Compound & Space group & System & measured & Theory & Remark & Result \\
\hline
hexagonal In & P6₃/mmc & (101̄0) facet, 8.7-Å-thick slab & - & PBEsol & - & near-Fermi-level density of states (DOS, window half-width ≈ 0.2 eV) 0.494 states/eV per atom \\
orthorhombic TiVGe₂Si₂ & F222 & (110) facet, 4.2-Å-thick slab & - & r2SCAN & - & near-Fermi-level density of states (DOS, window half-width ≈ 0.2 eV) 0.514 states/eV per atom \\
TiPtSi₂ & - & (010) film, thickness ≈ 9 Å, indices referred to the ordered cell, Ge substituted for the outermost Si & - & PBE & - & near-Fermi-level density of states (DOS, window half-width ≈ 0.2 eV) 0.610 states/eV per atom \\
trigonal VSe₂ & P3̄m1 & sheet, N = 2 layers & - & LDA & not the ground state & near-Fermi-level density of states (DOS, window half-width ≈ 0.2 eV) 0.768 states/eV per atom; maximum spin magnetic moment on a single atom 0.000 μ_B \\
hexagonal RhCu & P6̄m2 & (112̄0) facet, 5.3-Å-thick slab & - & LDA & - & near-Fermi-level density of states (DOS, window half-width ≈ 0.2 eV) 1.729 states/eV per atom \\
Si5C & Imm2 & (100) surface, 7.1 Å film & - & PBE & doubtful & near-Fermi-level density of states (DOS, window half-width ≈ 0.2 eV) 0.138 states/eV per atom \\
tetragonal PtPd₂ & I4/mmm & (001) facet, 17.8-Å-thick slab & - & r2SCAN & - & near-Fermi-level density of states (DOS, window half-width ≈ 0.2 eV) 1.856 states/eV per atom \\
NiAs-type CrSb & P6₃/mmc & - & ordered moment 2.7 μB (B8_1 (NiAs type), for Cr, given as 2S, below Neel point, neutron diffraction) & r2SCAN & - & near-Fermi-level density of states (DOS, window half-width ≈ 0.2 eV) 0.427 states/eV per atom; ⟨v_F⟩ 4.792 10⁵ m/s; maximum spin magnetic moment on a single atom 3.203 μ_B \\
orthorhombic TiVO₄ & Cmmm & (010) facet, 13.2-Å-thick slab & - & PBE & - & near-Fermi-level density of states (DOS, window half-width ≈ 0.2 eV) 0.374 states/eV per atom; spin polarisation in the vicinity of the Fermi level 99.97 %; maximum spin magnetic moment on a single atom 0.819 μ_B \\
rhombohedral Ba₂N & R3̄m & (112̄0) facet, 9.8-Å-thick slab & - & r2SCAN & - & near-Fermi-level density of states (DOS, window half-width ≈ 0.2 eV) 0.418 states/eV per atom \\
hexagonal Au₂InGa₂ & P6₃/mmc & - & - & LDA & - & near-Fermi-level density of states (DOS, window half-width ≈ 0.2 eV) 0.371 states/eV per atom \\
trigonal PtCu₅ & P3̄m1 & (101̄0) facet, 9.0-Å-thick slab & - & PBEsol & - & near-Fermi-level density of states (DOS, window half-width ≈ 0.2 eV) 0.393 states/eV per atom \\
tetragonal Mn₂Sb & P4/nmm & (100) facet, 3.9-Å-thick slab & - & PBEsol & not the ground state & near-Fermi-level density of states (DOS, window half-width ≈ 0.2 eV) 0.970 states/eV per atom; maximum spin magnetic moment on a single atom 3.268 μ_B \\
hexagonal La₂Al₂I & P6₃/mmc & (112̄0) facet, 4.4-Å-thick slab & - & PBEsol & - & near-Fermi-level density of states (DOS, window half-width ≈ 0.2 eV) 1.081 states/eV per atom \\
monoclinic ordered PbSnS₁.₅Se₁.₅ & C2/m & - & - & rVV10 & - & near-Fermi-level density of states (DOS, window half-width ≈ 0.2 eV) 0.454 states/eV per atom \\
trigonal PtCuAl₃ & P3m1 & (112̄0) facet, 8.5-Å-thick slab & - & PBE & - & near-Fermi-level density of states (DOS, window half-width ≈ 0.2 eV) 0.312 states/eV per atom \\
ZrTi4N5 & Immm & - & - & revPBE & - & near-Fermi-level density of states (DOS, window half-width ≈ 0.2 eV) 0.399 states/eV per atom \\
tetragonal NbCrN & P4/nmm & - & - & PBEsol & - & near-Fermi-level density of states (DOS, window half-width ≈ 0.2 eV) 0.378 states/eV per atom \\
Zr & - & (111) film, around 10 angstroms thick, outermost zirconium swapped out for tantalum & - & r2SCAN & - & near-Fermi-level density of states (DOS, window half-width ≈ 0.2 eV) 1.668 states/eV per atom \\
rhombohedral AlCu & R3̄m & (101̄0) facet, 4.8-Å-thick slab & - & PBE+rVV10L & - & near-Fermi-level density of states (DOS, window half-width ≈ 0.2 eV) 0.380 states/eV per atom \\
Pt2Ni & - & (0001) film, about 13 Å thick ({111} on the underlying cubic axes), with Pd for the outermost Pt & - & PBE & - & near-Fermi-level density of states (DOS, window half-width ≈ 0.2 eV) 1.488 states/eV per atom; spin polarisation in the vicinity of the Fermi level -62.24 %; maximum spin magnetic moment on a single atom 0.959 μ_B \\
rock-salt ScS & Fm-3m & - & - & SCAN & - & near-Fermi-level density of states (DOS, window half-width ≈ 0.2 eV) 0.486 states/eV per atom; ⟨v_F⟩ 7.842 10⁵ m/s \\
1T-TiSe₂ & - & sheet, N = 3 layers & - & LDA & - & near-Fermi-level density of states (DOS, window half-width ≈ 0.2 eV) 0.316 states/eV per atom \\
rutile WO2 & P42/mnm & - & - & PBE & - & near-Fermi-level density of states (DOS, window half-width ≈ 0.2 eV) 0.297 states/eV per atom \\